Calculations on trigonal Cs₃Ca₂HgF₉ [P3̄m1] with r2SCAN yield an electron effective mass mn* (density of states) of 1.3 m_e, an effective density of states in the conduction band at room temperature of 3.6e+19 per cm³, a gap to the next-higher conduction band of 3.52 eV, an effective mass of a hole (m*h) of 15 m_e, a m*_DOS,h of 24 m_e and an effective density of states in the valence band at room temperature of 3e+21 per cm³. With r2SCAN, we obtain for hexagonal K₃SmSi₂O₇ [P6₃/mcm] (remark: 4f levels left out) an E_hull of 0.0 meV atom⁻¹ and a crystal density of 3.46 g cm⁻³. With r2SCAN, we obtain for orthorhombic La₂FeGe₃ [Fmmm] a Fermi-level DOS projected onto La 5d orbitals (per eV per La atom) of 0.22, a Fermi-level DOS projected onto La 4f orbitals (per eV per La atom) of 0.046, a Fermi-level DOS projected onto Fe 3d orbitals (per eV per Fe atom) of 0.46, a Fermi-level DOS projected onto Ge 4s orbitals (per eV per Ge atom) of 0.008 and a Fermi-level DOS projected onto Ge 4p orbitals (per eV per Ge atom) of 0.11. Calculations on tetragonal HoRu₂P₂ [I4/mmm] with r2SCAN yield an optical dielectric constant (real part, 633 nm) of 4.6 and an imaginary part of the dielectric constant at a wavelength of 633 nm of 14. Calculations on tetragonal Fr₃PaF₈ [I4/mmm] with r2SCAN shifted to the HSE06 gap+SOC yield a n(0) of 1.54, a clamped-ion dielectric permittivity ε(∞) of 2.38, a RI at 589 nm of 1.55, a static electronic birefringence of 0.001, a birefringence at 589 nm of 0.001 and an Abbe number of 63. Calculations on monoclinic Ba₄AlNbO₈ [P2₁/c] with r2SCAN yield a K of 80.9 GPa. With r2SCAN+rVV10, we obtain for monoclinic Sr₃Cu₂Sb₄ [C2/m] an electric field gradient (EFG) Vzz at copper nuclei of -4.33 ×10²¹ V/m², a η of the EFG at Cu of 0.70, an abs(CQ) for Cu of 23.0 MHz and a highest NQR transition frequency for Cu of 12.4 MHz. With r2SCAN+rVV10, we obtain for monoclinic RuHBr₄ [C2/c] an effective mass mn* for electrons 2° away from the c axis of 9.7 m_e and an electron effective mass along b of 31 m_e.